Computed values

Formula; Symmetry; Functional; Result
MoIrCo2; P4/mmm, No. 123; GGA-PBEsol; "density of states within about 0.2 eV of the Fermi level 0.879 states/eV per atom; mean Fermi velocity 2.869 10⁵ m/s; spin polarisation near the Fermi level 9.71 %; shear modulus (Hill average) 168.2 GPa; Young's modulus (Hill average) 427.5 GPa; elastic constant C11 487.6 GPa"
LiRhIn2; Fm-3m, No. 225; LDA (VWN); "density of states within about 0.2 eV of the Fermi level 0.367 states/eV per atom; mean Fermi velocity 9.051 10⁵ m/s"
CrB-type BaPb; Cmcm, No. 63; r²SCAN; density of states within about 0.2 eV of the Fermi level 0.335 states/eV per atom
AgCuSn2; P-3m1, No. 164; GGA-PBEsol; "density of states within about 0.2 eV of the Fermi level 0.341 states/eV per atom; mean Fermi velocity 10.64 10⁵ m/s; shear modulus (Hill average) 29.97 GPa; Young's modulus (Hill average) 80.09 GPa; elastic constant C11 114.9 GPa; elastic constant C12 72.24 GPa"